Simulation summary

Sn₄Pd₃MgLa₂ [P4̄m2]
functional: r²SCAN
Pd–Sn nearest-neighbor distance: 2.63 Å
Mg–Sn nearest-neighbor distance: 2.79 Å
La–Sn nearest-neighbor distance: 3.44 Å

EuRa₂SbO₆ [Fm3̄m]
functional: r²SCAN
opposite-spin valence band edge below the VBM: 0.50 eV
opposite-spin conduction band edge above the CBM: 3.67 eV

Cm₄SiS₃ [I4/mmm]
functional: r²SCAN
maximum ρλ over the transport axes: 27.4 ×10⁻¹⁶ Ω m²

Y4BSe2S [I-4m2]
functional: r²SCAN
Im ε_inter at ħω = 0.5 eV: 14
Im ε_inter at ħω = 0.75 eV: 8.0
Im ε_inter at ħω = 1 eV: 12
Im ε_inter at ħω = 1.25 eV: 15
Im ε_inter at ħω = 1.5 eV: 11
Im ε_inter at ħω = 2 eV: 7.1

Ag₂SbPS₄ [Cm]
functional: r²SCAN
P–S nearest-neighbor distance: 2.09 Å
Ag–P nearest-neighbor distance: 2.39 Å
Ag–S nearest-neighbor distance: 2.39 Å
Sb–S nearest-neighbor distance: 2.48 Å

Rh₂PtTe₂ [Ibam]
functional: r²SCAN
G: 46.1 GPa
Young's modulus: 125 GPa
Poisson's ratio ν: 0.36
ρ_calc: 11.6 g/cm^3
bulk modulus of elasticity: 144 GPa
A^U: 1.1

Ba6As2NS [P21/c]
functional: r²SCAN+rVV10
formation energy per atom: -1.31 eV per atom

IrOsGdSi₂ [I4̄m2]
functional: r²SCAN
V/N: 16.7 Å3/atom

Ga₂Cu₃Ti₃ [Pmmm]
functional: r²SCAN
magnetic moment per atom: 0.21 Bohr magnetons per atom

MoAg₂O₅ [C2/c]
functional: r²SCAN
band gap pressure coefficient: -11.8 meV/GPa
computed slope of E_g versus the natural logarithm of volume: 0.56 eV
computed hydrostatic deformation potential of the lowest direct gap (dE/d ln V): 0.19 eV
volume scaling exponent of the magnetic moment: -0.45
bulk modulus of elasticity: 47.2 GPa

Al₄Rh₂LaCa [Amm2]
functional: r²SCAN
remark: metallic, and in good metals electrons carry most of the heat
Pugh ratio (K/G): 1.80
P-wave velocity V_P: 4.99 km s⁻¹
v_t: 2.82 km s⁻¹
average elastic wave velocity v_m: 3.13 km s⁻¹
Debye temperature θ_D: 343 K
minimum phonon thermal conductivity: 0.80 W/m-K

SnAl₂AgBa [I4mm]
functional: r²SCAN
Ag–Al nearest-neighbor distance: 2.64 Å
Al–Sn nearest-neighbor distance: 2.87 Å
Ba–Sn nearest-neighbor distance: 3.50 Å